First-principles data

Task: estimate the DFT-PBEsol result for a (11-20)-oriented surface of TaNb2VN4 (#156) (7.2 Å film).
Answer: D(E) averaged from about 0.2 eV below to about 0.2 eV above E_F 0.442 states/eV per atom, spin polarization near E_F -7.64 % and maximum local spin moment 0.747 μB

Q: What does MVS give for a (001)-oriented surface of ScGe (#62) (8.1 Å film)?
A: The D(E) averaged from about 0.2 eV below to about 0.2 eV above E_F is 0.756 states/eV per atom.

Task: estimate the DFT-PBEsol result for a (100)-oriented surface of SrLaSi4 (#119) (4.4 Å film).
Answer: D(E) averaged from about 0.2 eV below to about 0.2 eV above E_F 0.635 states/eV per atom

Task: estimate the DFT (LDA) result for a (100)-oriented surface of Cu5Al2Si (#139) (3.8 Å film).
Answer: D(E) averaged from about 0.2 eV below to about 0.2 eV above E_F 0.460 states/eV per atom